{"compound": "amorphous InGaZnO4", "system": "O atom (neighbours Ga at 1.83 Å (which has 4 O), Zn at 1.91 Å (3 O), In at 2.03 Å (3 O); 2.98 Å from the defect) at an O vacancy holding one H (charge 0; as H on metal; the missing O was bonded to 3 In and 1 Zn; nearest metals In at 2.1 Å, Zn at 2.3 Å, In at 2.5 Å, In at 2.8 Å and Ga at 3.0 Å)", "method": "r2SCAN meta-GGA", "remark": "a learned potential made the glass; this form is never the stable one in HSE06", "net s spin on the atom (in its PAW sphere) [electrons]": 0.004, "net p spin on the atom (in its PAW sphere) [electrons]": 0.061}